DFT results

| Crystal | Space group | System | experiment | Theory | Result |
|---|---|---|---|---|---|
| rhombohedral CoNiSi4 | R-3m | - | - | revTPSS | average DOS within approximately ±0.2 eV of the Fermi level 0.184 states/eV per atom |
| LaCu5 | P6/mmm | on the lattice of LaIr5 | - | DFT (PBEsol) | average DOS within approximately ±0.2 eV of the Fermi level 0.664 states/eV per atom |
| L12 Pt3Mn | Pm-3m | - | ordered moment 3.6 μB (Cu3Au type, for Mn, 77 K, atomically ordered) | DFT-LDA | average DOS within approximately ±0.2 eV of the Fermi level 0.893 states/eV per atom; spin polarization P close to the Fermi level 29.41 %; maximum local spin moment 3.571 μ_B |
| cubic Li2IrGa | F-43m | - | - | optB88-vdW | average DOS within approximately ±0.2 eV of the Fermi level 0.296 states/eV per atom; mean magnitude of the group velocity on the Fermi surface 8.072 10⁵ m/s |
| PbSnNb2O6 | P4/mmm | - | - | vdW-DF-C09 | average DOS within approximately ±0.2 eV of the Fermi level 0.410 states/eV per atom |
| Ta2AlC MAX phase | - | - | - | r2SCAN meta-GGA | average DOS within approximately ±0.2 eV of the Fermi level 0.314 states/eV per atom |
| Cu | I4/mmm | - | - | r2SCAN meta-GGA | average DOS within approximately ±0.2 eV of the Fermi level 0.290 states/eV per atom; mean magnitude of the group velocity on the Fermi surface 11.42 10⁵ m/s |
| TaTe2 | - | 2D slab | - | DFT (PBE) | average DOS within approximately ±0.2 eV of the Fermi level 0.715 states/eV per atom |
| SrPbSn2Se6 | P4/mmm | - | - | LAK | average DOS within approximately ±0.2 eV of the Fermi level 0.369 states/eV per atom |
| monoclinic Ag4PdNiSn2 | Pm | +3% biaxial strain in the (001) plane | - | DFT (PBE) | average DOS within approximately ±0.2 eV of the Fermi level 0.454 states/eV per atom |
| perovskite-type Sc3InB | - | - | - | DFT-LDA | average DOS within approximately ±0.2 eV of the Fermi level 0.979 states/eV per atom |
| cubic Ta3SiC4 | P-43m | +2% uniaxial strain along [001] | - | DFT (PBEsol) | average DOS within approximately ±0.2 eV of the Fermi level 0.549 states/eV per atom; E_strain 2.513 meV atom⁻¹; uniaxial stress (tension positive) 3.212 GPa |